Calculated properties

Crystal	Space group	Case	Method	Remark	Result
interstitial hydrogen near the interface of SiO2 on (001) Si under a biaxial tension of 1.5%	-	within amorphous SiO2, 1.2 Å off interface 1, attached to 1 Si in charge state q = +1, to 1 H in charge state q = -1	r²SCAN	one site in one model; includes a wider rearrangement of the stack; its rebonding leaves an atom further out short of a bond; the defect moves or rebonds away from this site; the H stays a proton, with its electrons on the stack's own atoms; not converged with the cell's size; its depth differs with its charge; the same calculation in HSE06 missed its lab check	effective correlation energy U (charge 0) -0.60 eV
low-cristobalite SiO2 (101) facet carrying trimethylsilyloxy groups at 2.4/nm² and OH at 2.4/nm²	-	Zr atom (in a molecule with no bond to the surface; bonded to 3 N and 5 C) of intact adsorbed ZrCp(NMe2)3, areal coverage of 0.61 per square nanometer	r2SCAN+rVV10	one of several forms of this termination	shortest bond length Zr-N 2.07 Å; longest bond length Zr-N 2.09 Å; shortest bond length Zr-C 2.51 Å; longest bond length Zr-C 2.61 Å; height above the adsorbate-free surface's top heavy atom 2.1 Å
the aqueous cleavage of the Si-N bond of Si(OH)3-NHSiH3 (a cluster model of silicon nitride) by F⁻	-	4 further explicit waters, etchant at 1 mol/L, associative path	LC-ωPBE-D3(BJ)/SMD//B3LYP-D4	this method missed its lab check; ωB97M-V's Si-N barriers are far below those from measured etch rates	Gibbs energy barrier at 25 °C (largest rise from the reactants or any minimum reached first) 61.6 kJ/mol; log10 of the Eyring rate per bond in s⁻¹ (25 °C, 1 mol/L of etchant) 2.0
amorphous In2O3	-	reaction In-O + H2S → In-SH + H-O of one molecule with one In-O bond, at one 2.32 Å bond picked for a low product, with the attacked In bonded to 5 O, and the leaving O to 4 In at angles of 90°, 105° and 135° to the bond, before the molecule comes	r2SCAN+rVV10	a learned potential made the glass	Bader charge of the attacked In 1.90 e; Bader charge of the leaving O -1.28 e
clean Al(111)	-	Co atom (in C11H10Co2O5; bonded to 5 C, and to Al of the surface) of the adsorbed product of the step CCTBA → CO* + C11H10Co2O5* (CCTBA dissociates at its Co-C bond), areal coverage of 0.91 per square nanometer	r2SCAN+rVV10	the product may have lower forms	shortest bond length Co-C 1.76 Å; longest bond length Co-C 2.04 Å; bond length Co-Al (to the surface) 2.86 Å; height above the adsorbate-free surface's top heavy atom 3.5 Å
monoclinic HfO2	P21/c	Ba on Hf's site next to F on O's site, on the O site with 3 Hf neighbours at a mean 2.08 Å, net spin 1 μB at charge -2 and 0 μB at charge -3	HISS + one-dimensional multiphonon theory with HSE06 coupling	it has rearranged away from the named sites; one charge is never the lowest (negative U); such values missed their lab check badly, and real capture can be far faster	direct multiphonon capture cross-section at 300 K (electron capture at charge -2) 6.1e-20 cm²
cobalt monosilicide	No. 198	N hopping between interstitial positions	PBEsol + harmonic transition-state theory on rescaled r2SCAN geometries and vibrations	not checked against measurements	log10 of the diffusivity in m²/s (100 °C) -18.2; log10 of the diffusivity in m²/s (400 °C) -13.1; log10 of the diffusivity in m²/s (800 °C) -10.8; activation energy of diffusion (Arrhenius slope at 400 °C) 0.85 eV; log10 of the diffusion prefactor D0 in m²/s (400 °C) -6.8
Si–C scission (cluster: Si(OH)3-CH3, model for: low-k OSG, etchant: aq. HF2⁻)	-	associative path, 1 extra explicit water, 1 M etchant	r2SCAN-D4/SMD//B3LYP-D4	this method missed its lab check; the change with temperature is unreliable; B3LYP-D4 and ωB97M-V disagree, so the saddle may be misplaced; with so few waters the barrier may be far off	log10 of the Eyring rate per bond in s⁻¹ (80 °C, 1 mol/L of etchant) -8.5